DFT results

Calculations on the (101) surface plane of Ir3Si (I4/mcm, #140) (4.4 Å thin film) with mBEEF yield a DOS within ~0.2 eV of EF of 1.068 states/eV per atom.
Calculations on Y4Al4O11 (Pm, #6) with r2SCAN yield a computed largest spacing between adjacent energy levels near the Fermi level of 2.577 eV and a computed HOMO-LUMO gap of 2.270 eV.